crystal	case	method	remark	transition-state destabilisation relative to the clean surface, both energies referenced to the gas (positive = less stable) [eV]
the reaction HCOOH* → HCO* + OH* on Ru(0001) precovered with 1.3 dmbd per nm²	1.59 nm² cell, dmbd: 2,3-dimethylbutadiene	rev-vdW-DF2	this method missed its lab check on clean surfaces' barriers; the clean surface's cell may differ in width	-0.05
dissociation of adsorbed H2O into adsorbed OH and H on Rh(111) at an EtCp precoverage of 1.9 nm⁻²	surface cell area 1.57 nm²	optB88-vdW//rev-vdW-DF2	the same calculation in rev-vdW-DF2 missed its lab check on clean surfaces' barriers; it binds differently on the clean surface; the clean surface's cell may differ in width	-0.15
CH3CH2I* dissociation to CH2CH2I* + H* on C6H6/Mo(110) with 1.7 C6H6 species/nm²	surface cell area 1.75 nm²	r2SCAN+rVV10//rev-vdW-DF2	the same calculation in rev-vdW-DF2 missed its lab check on clean surfaces' barriers; the clean surface's value is doubtful; the saddle is mainly another motion than the bond's breaking; a reactant or product has no intact minimum; the clean surface's cell may differ in width; further bonds break past the saddle; the top lies below the separated reactants or products	0.09
reaction Ir(CH2CHCHCH2)(Cp)* + O* → Ir(cyclo[CCHCHCHCH])(CH2CHCHCH2)* + OH* on Ir(111) precovered with 7.4 O per nm²	surface cell area 1.61 nm²	r2SCAN+rVV10//rev-vdW-DF2	the same calculation in rev-vdW-DF2 missed its lab check on clean surfaces' barriers; the clean surface's cell may differ in width	0.55